MoF5* → MoF4* + F* on Mo(110) precovered with 10.7 Si/nm², slab area 1.12 × 10⁻¹⁴ cm² per cell | harmonic transition-state theory on RPBE//rev-vdW-DF2 (remark: may be too fast, as any rise to the separated fragments isn't counted) | base-10 logarithm of the reactive sticking coefficient at 300 °C 0.0